Computed values

crystal; case; method; remark; result
(010)-oriented β-Ga2O3 with a hydroxylated surface (terminal OH: 5.8 × 10¹⁴ cm⁻², bridging OH: 5.8 × 10¹⁴ cm⁻²); "N atom (in NH2; bonded to 2 H, and to Ga of the surface; accepting an H bond from O) of the adsorbed product of the step OH* + NH3 → NH2* + H2O, adsorbate coverage of 0.73 per nm²"; HSE06 ΔSCF on r2SCAN+rVV10 geometries; "its lab check passed, but had no case like this; the product may have lower forms"; core-level N 1s binding energy (from the vacuum level of the adsorbate-free surface, calibrated to one measured line) 403.17 eV
TiN(001)–amorphous Al2O3–TiN(001) junction with O added at an areal density of 5.2 nm⁻²; "N atom (bonded to 6 Ti at 2.10 to 2.17 Å; 3.0 Å from the defect's centre; 2.1 Å into the electrode from the electrode's outer plane) at O on N's site (4.3 Å into the electrode from the electrode's outer plane) in a stack"; r2SCAN ΔSCF; "atoms' shifts narrowly missed their lab check; one small model of the interface; the stack has a lower, rebuilt form"; "core-level N 1s binding energy (from the Fermi level, calibrated to one measured line) 397.17 eV; core-level N 1s binding-energy shift (relative to the mean line inside the electrode without the defect) -0.11 eV"
β-Si3N4 (0001) facet functionalized with NH2 at 6.0/nm² and NH at 6.0/nm²; "surface N atom (bonded to 2 Si, and to Hf of the adsorbate; 1.5 Å below the adsorbate-free surface's top heavy atom) beside the adsorbed product of the step Hf-N-H* + Si2Cl6 → Hf-N-Si(SiCl3)Cl2* + HCl (earlier: HfCl4 binds at N-H and loses Cl as HCl, then NH3 replaces the grafted group's Cl with NH2, releasing HCl (three times); SiCl3 = trichlorosilyl), adsorbate coverage of 0.67 per nm²"; HSE06 ΔSCF on r2SCAN+rVV10 geometries; "its lab check passed, but had no case like this; the product may have lower forms"; "core-level N 1s binding energy (from the vacuum level of the adsorbate-free surface, calibrated to one measured line) 399.74 eV; core-level N 1s binding-energy shift (relative to the substrate's own line) -0.69 eV"
hydroxyl-covered anatase TiO2(001) with a terminal OH density of 4.7 × 10¹⁴ cm⁻²; "N atom (in C10H31N5Ta; bonded to 2 C and Ta; one of 4 alike) of reacted Ta(NMe2)5 (turned into C10H31N5Ta (with H from the slab, on O)), adsorbate coverage of 0.78 per nm²"; HSE06 ΔSCF on r2SCAN+rVV10 geometries; "its lab check passed, but had no case like this; the real surface's full reconstruction is left out; other products may be lower"; core-level N 1s binding energy (from the vacuum level of the adsorbate-free surface, calibrated to one measured line) 402.90 eV
bare diamond(100), with symmetric dimers (2×1); "N atom (in C8H23HfN4; bonded to 2 C and Hf; N-C 1.45 Å, N-Hf 2.03 Å) of reacted Hf(NMe2)4 (split into C8H23HfN4 (on C) and H (on C)), adsorbate coverage of 0.99 per nm²"; PBEsol ΔSCF on r2SCAN+rVV10 geometries; "its lab check passed, but had no case like this; other products may be lower"; core-level N 1s binding energy (from the vacuum level of the adsorbate-free surface, calibrated to one measured line) 403.52 eV
amorphous InGaZnO4 with an amorphous SiO2 overlayer; "added N atom (bonded to 1 O at 1.43 Å, 1 Si at 1.83 Å and 2 In at 2.12 to 2.13 Å; 1.9 Å into the amorphous InGaZnO4 from the interface) at an O vacancy with 2 N in place of 2 O beside it (charge +2; 1.1 Å into the amorphous InGaZnO4 from the interface) in a stack"; r2SCAN ΔSCF on HSE06 geometries; "atoms' shifts narrowly missed their lab check; one small model of the interface; includes a wider rearrangement of the stack; an unsure alignment"; core-level N 1s binding energy (from the valence band maximum of amorphous InGaZnO4, calibrated to one measured line) 397.35 eV
(2×1)-reconstructed Ge(100) surface with one Ge–OH and one Ge–H per dimer, all Ge–OH on the same side of the row; "N atom (in C11H24HfN3; bonded to 2 C and Hf; accepting an H bond from O; one of 2 alike) of reacted HfCp(NMe2)3 (turned into C11H24HfN3 (with H from the slab, on O)), adsorbate coverage of 0.78 per nm²"; PBEsol ΔSCF on r2SCAN+rVV10 geometries; "its lab check passed, but had no case like this; other products may be lower"; core-level N 1s binding energy (from the vacuum level of the adsorbate-free surface, calibrated to one measured line) 402.01 eV
α-cristobalite SiO2(101) slab with single (Q3) silanols at a coverage of 4.9 nm⁻²; "N atom (in a molecule with no bond to the surface; bonded to 2 H and C; accepting an H bond from O) of intact adsorbed ethylenediamine, adsorbate coverage of 0.61 per nm²"; r2SCAN ΔSCF on r2SCAN+rVV10 geometries; its lab check passed, but had no case like this; core-level N 1s binding energy (from the vacuum level of the adsorbate-free surface, calibrated to one measured line) 405.85 eV
Ru(0001) with a quarter monolayer of atomic oxygen adsorbed at hcp hollows in a (2×2) arrangement; "N atom (in C4H11NSi; bonded to 2 C and Si, and to Ru of the surface) of reacted SiH3(NEt2) (split into C4H11NSi (on O and Ru) and 2 × H (on Ru)), adsorbate coverage of 0.99 per nm²"; PBEsol ΔSCF on r2SCAN+rVV10 geometries; "its lab check passed, but had no case like this; other products may be lower"; core-level N 1s binding energy (from the Fermi level, calibrated to one measured line) 398.72 eV
TiN(001)–amorphous SiO2–TiN(001) junction with O added at an areal density of 1.7 nm⁻²; "N atom (bonded to 6 Ti at 2.02 to 2.15 Å; 3.0 Å from the defect's centre; 4.2 Å into the electrode from the electrode's other outer plane) at O on N's site (4.2 Å into the electrode from the electrode's outer plane) in a stack"; LAK ΔSCF on r2SCAN geometries; "atoms' shifts narrowly missed their lab check; one small model of the interface"; "core-level N 1s binding energy (from the Fermi level, calibrated to one measured line) 397.31 eV; core-level N 1s binding-energy shift (relative to the mean line inside the electrode without the defect) 0.15 eV"
OH-terminated amorphous Al2O3 (7.2 OH nm⁻²); "N atom (bonded to 2 C and Ta; one of 3 alike) of intact adsorbed Ta(NtBu)(NEt2)3, adsorbate coverage of 0.45 per nm²"; HSE06 ΔSCF on r2SCAN+rVV10 geometries; "its lab check passed, but had no case like this; one small patch, and a learned potential made the glass; the surface is metastable, as it has a lower form; at best metastable, as a reacted form is lower"; core-level N 1s binding energy (from the vacuum level of the adsorbate-free surface, calibrated to one measured line) 402.21 eV
Cu(100) (clean surface); N atom (bonded to 5 Cu of the surface) of adsorbed atomic N, adsorbate coverage of 0.99 per nm²; PBEsol ΔSCF on r2SCAN+rVV10 geometries; -; core-level N 1s binding energy (from the Fermi level, calibrated to one measured line) 396.72 eV
bare Cu2O(111) surface; "N atom (in C5H8N2; bonded to 3 C; one of 2 alike) of reacted 1,3-dimethylimidazol-2-ylidene (turned into C5H8N2O (with O from the slab, with no bond to the surface)), adsorbate coverage of 0.81 per nm²"; PBEsol ΔSCF on r2SCAN+rVV10 geometries; "its lab check passed, but had no case like this; another termination may be more stable; the surface is metastable, as it has a lower form; includes a rearrangement of the slab; other products may be lower; less sure, as electrons probably drifted into a level that the hole pulls down"; core-level N 1s binding energy (from the vacuum level of the adsorbate-free surface, calibrated to one measured line) 406.37 eV
amorphous InGaZnO4 with 6.9 OH per nm²; "N atom (in C4H13N2OSn; bonded to 2 C and Sn, and to Ga of the surface) of the adsorbed product of the step O-Sn(NMe2)3* + H2O → O-Sn(NMe2)2(OH)* + HNMe2 (earlier: Sn(NMe2)4 binds at O-H and loses NMe2 as HNMe2), coverage 0.86 per nm²"; PBEsol ΔSCF on r2SCAN+rVV10 geometries; "its lab check passed, but had no case like this; one small patch, and a learned potential made the glass; the surface is metastable, as it has a lower form; the product may have lower forms"; core-level N 1s binding energy (from the vacuum level of the adsorbate-free surface, calibrated to one measured line) 403.52 eV
bare hexagonal La2O3(0001); N atom (bonded to 2 O and La of the surface) of reacted NF3 (split into NO (with O from the slab, on La and O) and 3 × F (on La)), coverage 0.83 per nm²; r2SCAN ΔSCF on r2SCAN+rVV10 geometries; "its lab check passed, but had no case like this; other products may be lower; a little less sure, as it converged slowly"; core-level N 1s binding energy (from the vacuum level of the adsorbate-free surface, calibrated to one measured line) 407.18 eV
adsorbate-free Si(100) with buckled Si-Si dimers in a p(2×2) arrangement; "N atom (in C8H21N2Si; bonded to H, C and Si, and to Si of the surface) of reacted SiH2(NHtBu)2 (split into C8H21N2Si (on Si) and H (on Si)), adsorbate coverage of 0.42 per nm²"; r2SCAN ΔSCF on r2SCAN+rVV10 geometries; "its lab check passed, but had no case like this; other products may be lower"; core-level N 1s binding energy (from the vacuum level of the adsorbate-free surface, calibrated to one measured line) 404.73 eV